First-principles data

We ran r2SCAN meta-GGA on LaAl (space group #221) and found that its B0 is 51 GPa. We ran r2SCAN meta-GGA on GeTaO4 (space group #74) and found that its magnetic moment is 0.00 μB/atom. We ran r2SCAN meta-GGA on MgTaO (space group P4/nmm) and found that its ΔEf is -1.89 eV atom⁻¹. We ran r2SCAN meta-GGA on Zr4C3N (space group #166) and found that its ΔEf is -1.28 eV atom⁻¹. When CsFeMoO5 (space group #33) is calculated with r2SCAN meta-GGA, the largest local moment is 3.66 Bohr magnetons, the magnetization is 0.00 T and the ferromagnetic stabilization energy relative to the lowest competing magnetic order is -308 meV per magnetic atom. We ran r2SCAN meta-GGA on Cs4PH2I3 (space group #42) and found that its magnetic moment is 0.00 μB/atom. We ran MS2 on ZrPt3 (space group #166) and found that its crystal density is 17.60 g/cm3 and its electronic DOS g(EF) is 0.13 per eV per atom. We ran r2SCAN meta-GGA on Mg2Mn2SnSb (space group #99) and found that its ΔEf is -0.25 eV atom⁻¹. We ran r²SCAN+U+rVV10 on Ga2TiO4Se (space group #5) and found that its ΔEf is -2.25 eV atom⁻¹. When LuYMoFe3 (space group #186) is calculated with r2SCAN meta-GGA, the largest local moment is 2.55 Bohr magnetons, the magnetization is 0.00 T, the absolute spin polarisation at the Fermi level is 0.00 % and the ferromagnetic stabilization energy relative to the lowest competing magnetic order is -98 meV per magnetic atom. When Hf2O3Se (space group #166) is calculated with r²SCAN+rVV10, the ΔEf is -3.00 eV atom⁻¹. We ran r2SCAN meta-GGA on Mg7Ga4 (space group #187) and found that its V/N is 20.0 Å^3/atom. We ran r2SCAN meta-GGA on CaFe3O4 (space group #121) (remark: the magnetic order is undecided) and found that its magnetic moment is 0.50 μB/atom. We ran r²SCAN+rVV10 on SbSe3 (space group #148) and found that its ΔEf is -0.04 eV atom⁻¹. We ran r²SCAN+rVV10 on the (01-1) surface of C30H10O2N10S12 (space group P-1) and found that its surface energy is 0.18 J/m2. When Mn2N3 (space group #36) (double counting: following, bands: pbesol, kelvin: 600) is calculated with PBEsol+DMFT at 600 K, paramagnetic, the DMFT bandgap Eg in the PM phase is 0.0 eV, the m*/m_band (DMFT) is 2.60, the DMFT-calculated electronic heat capacity coefficient per f.u. is 46.3 mJ/(mol K²), the largest dynamically screened local magnetic moment along a single axis in the paramagnetic phase (DMFT) is 1.10 Bohr magnetons and the maximum root-mean-square z component of the instantaneous local moment in DMFT is 2.21 Bohr magnetons. We ran r2SCAN meta-GGA on Fe6CoPt (space group #123) and found that its crystal density is 10.01 g/cm3, its formation energy with respect to competing phases is 15 meV per atom, its cohesive energy of the solid is 4.96 eV atom⁻¹ and its electronic DOS g(EF) is 0.39 per eV per atom. When NiOs2O6 (space group #136) is calculated with r²SCAN+U, the calculated energy gap is 0.19 eV. When ScHfMnCo3 (space group #160) is calculated with r²SCAN+rVV10, the largest local moment is 2.85 Bohr magnetons, the magnetization is 0.74 T, the absolute spin polarisation at the Fermi level is 31 % and the ferromagnetic stabilization energy relative to the lowest competing magnetic order is 66 meV per magnetic atom. We ran r2SCAN meta-GGA on Cu3Ti2TaO8 (space group #10) and found that its mean discharge potential against lithium with a lower cut-off of 0.05 V is 0.95 V, its Li storage capacity down to 0.05 V is 720 mAh/g and its relative volume change upon reaction with lithium down to 0.05 V is 55 %. We ran HSE06 hybrid DFT on K8SrMgW4ReO20(AsO4) (space group P1) (no spin) and found that its V/N is 19.3 Å^3/atom. We ran r²SCAN+rVV10 on ScCoNi3As4 (space group #11) and found that its V/N is 14.5 Å^3/atom. When SrCaCrTiO6 (space group #86) is calculated with r²SCAN+DMFT on the frontier bands at 600 K, the instantaneous local magnetic moment along one axis from DMFT on the frontier bands is 1.99 Bohr magnetons. When the (211) CdIn2SnBi4 surface (space group #121) is calculated with r²SCAN+rVV10, the surface energy is 0.51 J/m2. We ran r²SCAN+rVV10 on Cu2SnPS4F (space group #3) and found that its ΔEf is -0.68 eV atom⁻¹. We ran r²SCAN+rVV10 on Zn4PF5 (space group #115) and found that its ΔEf is -1.98 eV atom⁻¹. We ran r2SCAN meta-GGA on La4RuPt3 (space group #25) (remark: the crystal is unstable) and found that its energy release (−ΔE) on reactive uptake of H2 is 1.89 eV per molecule. We ran r²SCAN+rVV10 on CoNi2Zn2P2S2 (space group #156) and found that its ΔEf is -0.57 eV atom⁻¹. In the lab, Na2Se2O7 (phase not stated) shows a formation enthalpy of -1322 kJ/mol (single crystal, 298.15 K, calorimetry). When Na2Se2O7 (space group #62) is calculated with HSE06 hybrid DFT, the ΔEf is -1.06 eV atom⁻¹. We ran r²SCAN+rVV10 on InSnBSe5 (space group #1) and found that its ΔEf is -0.40 eV atom⁻¹. We ran r²SCAN+rVV10 on AgGaSnO2 (space group #24) and found that its V/N is 14.9 Å^3/atom. When BiCr2O5 (space group #19) is calculated with r2SCAN meta-GGA, the B0 is 96 GPa.